1. Ag(100) [Fm3̄m]/PdSe₂(001) [Pbca] stack: r2SCAN+rVV10 shortest distance across 2.69 Å, interface dipole -0.398 eV